First-principles data

| formula | case | functional | largest H-Ga-O angle [degrees] |
|---|---|---|---|
| gaseous GaH3(OMe2)⁺ | doublet, cation of: (dimethyl ether)trihydridogallium | ωB97X-D3(BJ) | 109 |